At the HSE06 level, Si on Al's site next to a vacancy of Al in wurtzite AlN in P63mc (charge +1, spin 3/2, about C1 symmetry, nucleus: Al with 4 N at 1.87 to 1.89 Å, 1.88 Å from the atom with the most spin) (remark: the ground state is unsure; the isotropic part lacks core polarization) shows a principal ²⁷Al hyperfine value (smallest in size) of -8.74 MHz, a principal ²⁷Al hyperfine value (middle in size) of -9.77 MHz and a principal ²⁷Al hyperfine value (largest in size) of -10.0 MHz.